Calculated properties

tetragonal ZrFe2Si2 in I4/mmm, no. 139 was studied in r2SCAN, where its antiferromagnetic-to-paramagnetic transition temperature equals 1170 K and its speed of the fastest magnons equals 21 km/s. Within r2SCAN+rVV10, monoclinic Ba4PtAg in C2/c, no. 15 is found to have an EFG Vzz (Pt) of 1.48 ×10²¹ V/m², an asymmetry parameter η of the Pt EFG tensor of 0.68 and an EFG Vzz (Ag) of 1.74 ×10²¹ V/m². orthorhombic MnCoNi14 in Amm2, no. 38 was studied in r2SCAN + SOC, where its MAE per unit volume equals 0.026 MJ/m³ and its magnetic anisotropy energy (MAE) equals 0.0017 meV per magnetic atom. Within r2SCAN+rVV10 with HSE06 band edges, Cmcm BaPd(010) on Pnma BiCuS2(001) (remark: this method failed a lab check: a barrier's change between two metals on one substrate) is found to have a ΦBn of 0.08 eV. BaAu2GeS4 in I222 was studied in r2SCAN+rVV10, where its EFG Vzz (Au) equals -45.4 ×10²¹ V/m² and its asymmetry parameter η of the Au EFG tensor equals 0.02. tetragonal ZrOTe in P4/nmm, no. 129 was studied in r2SCAN + SOC (remark: The undoped crystal's own electrons and holes change the coefficient by 10 μV/K or more up to 10¹⁸ per cm³ at 600 K and up to 10¹⁹ at 900 K, and the second set's often at heavier doping and lower temperature too. Those values hang on the gap, and on giving electrons and holes the same relaxation time. r2SCAN usually makes a gap too narrow. HSE06 gives these bands a gap of 1.04 eV), where its thermoelectric power of the undoped crystal at 300 K with density-of-states scattering equals 1013 μV K⁻¹. Within HSE06 + SOC, electrons in the conduction band of orthorhombic PbB4O7 in Pmn2_1, no. 31 is found to have a 300 K Seebeck coefficient when doped to 1e+21 carriers per cubic centimeter of -14 μV K⁻¹. cubic ScCoRuIn in F-43m, no. 216 was studied in r2SCAN + SOC, where its Sc orbital moment for magnetization along [1 −1 1] equals -0.006 Bohr magnetons, its Ru orbital moment for magnetization along [1 −1 1] equals 0.011 Bohr magnetons and its Sc orbital moment for magnetization along [110] equals -0.005 Bohr magnetons.